hydroxylated m-HfO2(-111) with 2.3 terminal and 2.3 bridging OH groups per nm², band of the bend of OH bonded to two Hf (the higher in wavenumber of 2 such; 3 modes per cell) at the reacting site before the step O-H* + HfI4 → O-HfI3* + HI, in-plane cell area of 1.3 nm²
functional: r2SCAN+rVV10
remark: such values missed their lab check in r2SCAN+rVV10
intensity-weighted centroid of the harmonic frequencies: 1087 cm-1
harmonic wavenumber after deuteration (H → D): 788 cm-1

alpha-Si3N4, K_Si center, Wyckoff 6c, CN = 4 (N), d_avg = 1.74 Å
functional: DFT-r2SCAN
remark: this charge state isn't settled
Q_Bader(K), q = +1: 0.77 e